DFT results

bare W(110) versus amorphous Si3N4 with 4.3 NH2 and 4.3 NH per nm², initial uptake of MoOF4 after the inhibitor acetic acid (100 Pa; a full layer wherever it stays), precursor at 10 Pa
functional: transition-state theory on r2SCAN+rVV10 (no better than guessing on published processes)
remark: this method missed its lab check on sticking probabilities; first steps on ideal surfaces, not a film's selectivity; one patch of a glass that a learned potential made; the limits are for a further step that takes 1 s or no time; the slab has a lower form; this approach missed its lab check on selectivity; uptake on Si3N4 is rough; uptake on W(110) is rough
lower bound on the orders of magnitude by which uptake is faster on W(110) than on Si3N4 at 250 °C: -7.6
upper bound on log10 of the uptake-rate ratio, W(110) to Si3N4, at 250 °C: 3.9